Within r²SCAN, Sc5C2 [P6_3/mmc] is found to have a theoretical density of 3.15 g/cm3, an energy above the lowest-energy combination of other phases of 8 meV atom⁻¹, an atomization energy per atom of 5.54 eV atom⁻¹ and a DOS at the Fermi level of 0.50 per eV per atom.
Experiment gives Ni3V2O8 (Cmce) a density of 4.86 g/cm³ (powder, X-ray density, X-ray and neutron diffraction). Ni3V2O8 [Cmce] was studied in r2SCAN+U, where its theoretical density equals 4.85 g/cm3 and its energy above the lowest-energy combination of other phases equals -24 meV atom⁻¹.